[r²SCAN] InLiS2Zn (R3m): net magnetic moment = 0.00 μB/atom
[GW (G0W0 from r2SCAN)] I10NiY6 (P-1), start: r²SCAN: computed band gap = 1.20 eV